| formula | symmetry | system | theory | remark | result |
|---|---|---|---|---|---|
| Ge4SiSn5 | Imm2, no. 44 | - | N12 | - | E_f 0.1 eV atom⁻¹ |
| SrCaAg2Ga2 | P-3m1 | - | MACE-MPA-0 (machine-learned potential) | - | compression modulus 35 GPa |
| Al2CoRh | Fm-3m, no. 225 | - | PET-OMAD-S (machine-learned potential) | without LO-TO splitting | maximum zone-center phonon frequency (no LO-TO splitting) 344 1/cm |
| La2YO3 | P-3m1 | +1.2% biaxial strain in the (0001) plane | rSCAN | - | near-Fermi-level density of states (DOS, window half-width ≈ 0.2 eV) 0.435 states/eV per atom; strain-induced change in total energy 2.126 meV atom⁻¹; average in-plane stress (tensile positive) 2.030 GPa |
| magnesium indium selenide | I422, no. 97 | - | GW (G0W0 from r²SCAN) | - | calculated band gap 0.8 eV |
| Pd4Sn | Cmmm | - | PET-OMat-S (machine-learned potential) | - | compression modulus 131 GPa |
| Ge2LaMnPd | I-4m2, no. 119 | (110) in-plane biaxial strain of +2% | r²SCAN+rVV10 | - | magnetic moment per atom 0.8 μB/atom |
| γ-selenium dioxide | - | - | DFT (LDA) | - | calculated minimum direct energy gap 3.748 eV |
| Al4HfTi2 | I4/mmm, no. 139 | - | MS0 | - | E_f -0.4 eV atom⁻¹ |
| Ir2Si | Fm-3m, no. 225 | - | DFT-PBEsol | - | average volume per atom 15 Å3/atom |
| GeSc2Se | R-3m, no. 166 | sheared by +2.25% between the [0001] and [1-100] axes | WC | - | near-Fermi-level density of states (DOS, window half-width ≈ 0.2 eV) 0.222 states/eV per atom; average Fermi velocity 5.169 10⁵ m/s |
| CuIn4Ni | P4/mmm, no. 123 | under an applied pressure of 3 GPa | DFT-r2SCAN | without LO-TO splitting | maximum zone-center phonon frequency (no LO-TO splitting) 207 1/cm |
| HfZr3Ni2 | P4mm | - | DFT (LDA) | - | near-Fermi-level density of states (DOS, window half-width ≈ 0.2 eV) 0.911 states/eV per atom |
| Ba3O8Sr | Immm, no. 71 | - | MACE-MPA-0+D3(BJ) (machine-learned potential) | doubtful: the cell and its end members may not have kept one structure | formation energy referenced to the I4/mmm phases of BaO2 and SrO2 12.74 meV atom⁻¹ |
| Ag2GeMgSe4 | I-4, no. 82 | uniaxially strained by +1.6% along [100] | r²SCAN+D3(BJ)-ATM | - | average volume per atom 26 Å3/atom |
| CsInTe2 | I-4m2, no. 119 | - | DFT-PBEsol | - | Debye characteristic temperature from elastic data 148.2 K |